DFT results

Nb3V2Cr (Cmmm) / DFT-r2SCAN (remark: doubtful: the cell and its end members may not have kept one structure) / V$_{5}$Cr–Nb$_{5}$Cr mixing energy (Cmmm endmembers as reference): 30.90 meV atom⁻¹